| Compound | Space group | Method | Density [g/cm³] |
|---|---|---|---|
| Fe$_2$Ti$_3$P$_6$O$_{24}$Te | #1 | r2SCAN+U | 3.51 |